First-principles data

We ran PBEsol on the band of the torsion of OH bonded to Zr (one mode per cell) at the reacting site after the step Zr-O-H* + HfCl4 → Zr-O-HfCl3* + HCl (earlier: ZrCl4 binds at O-H and loses Cl as HCl, then H2O replaces the grafted group's Cl with OH, releasing HCl (three times)) on α-cristobalite SiO2(101) with 4.9 single silanols per nm² (1.6 nm² cell) (remark: not checked against measurements; the product may have lower forms; less sure, as it couples to atoms that were held) and found that its infrared intensity (per cell, field normal to the surface) is 1.8 km/mol.